Computed values

Q: What does r2SCAN meta-GGA give for Al2CO in Pmc21?
A: The mean electron effective mass is 0.33 m_e.